First-principles data

| Compound | Symmetry | System | Method | Remark | net spin magnetic moment per cell [μB] | Maximum spin magnetic moment on a single atom [μB] |
|---|---|---|---|---|---|---|
| RbFeSe$_2$ | C2/c, monoclinic | phosphorus at the selenium position (P$_\text{Se}$), 1-in-16 replacement | r²SCAN+rVV10 | - | 1 | 3.486 |
| W$_4$Se$_3$Te$_5$ | P3m1, trigonal | antimony at the tellurium position (Sb$_\text{Te}$) (site 3 of 5), 1-in-15 replacement | r2SCAN | doubtful | 0.495 | 0.095 |
| Bi2MnNiO6 | P21/c | Sb substituting for Bi, 1 in 8 | BEEF-vdW | - | 20 | 2.815 |
| SrSnF$_6$ | Fm$\bar{3}$m, cubic | indium at the tin position (In$_\text{Sn}$), 1-in-4 replacement | vdW-DF2 | - | 1.001 | 0.124 |